Computed values

Rh(acac)(CO)2 adsorbed on Rh(211) precovered with 7.9 NH per nm², 1.78 nm² cell, acac: acetylacetonate
functional: rev-vdW-DF2
shortest rhodium-rhodium bond from adsorbate to surface: 2.71 angstrom
shortest interfacial C–Rh bond, adsorbate C to surface Rh: 2.01 angstrom
longest intra-adsorbate C-C bond length: 1.51 angstrom
intra-adsorbate Rh–O bond length: 2.12 angstrom
maximum C-O bond length within the adsorbate: 1.28 angstrom
intra-adsorbate Rh–C bond length: 1.95 angstrom